Calculated properties

When a Nb atom occupying a Si lattice site (NbSi) in stishovite (SiO2) [P42/mnm] (1-in-8 replacement) is calculated with PET-OMat-S (machine-learned potential), the ΔE_sub is 2.90 eV.
When a vanadium atom occupying a Re lattice site in WReO6 [P4/mmm] (1-in-4 replacement) is calculated with PET-MAD-S 1.6 (machine-learned potential), the ΔE_sub is -1.32 eV.
When Ge substituting for As (site 4 of 5) in Al7P2As5 [R3m] (1 in 15) is calculated with r²SCAN+rVV10 (remark: doubtful: it includes the strain energy of another functional's geometry), the ΔE_sub is 2.22 eV.
When a Hf atom occupying an In lattice site (HfIn) in InGa2AsSb2 [I-4m2] (1-in-5 replacement) is calculated with r²SCAN (remark: doubtful), the ΔE_sub is 1.00 eV.